Simulation summary

According to DFT (r2SCAN), CdHg2Zn3Se6 in Pmm2 has a unit-cell edge length a of 4.155 angstrom, a unit-cell parameter b of 4.158 angstrom and a unit-cell edge length c of 17.95 angstrom.
At the PET-OMAD-S+D3(BJ) (machine-learned potential) level, I_Te (site 1 of 3) in Hg2SeTe in P3m1 (site fraction 1/9) shows a ΔE_sub of -0.7 eV.
At the DFT (PBEsol) level, CaAuGa in C2/m shows an E_f of -0.7 eV/atom.
At the r2SCAN+rVV10 level, Pb_Na (site 1 of 2) in Na4TlI5 in Immm (site fraction 1/12) shows a calculated maximum bandgap in the neighbourhood of the Fermi energy of 2.235 eV and a calculated highest occupied to lowest unoccupied eigenvalue gap of 0.451 eV.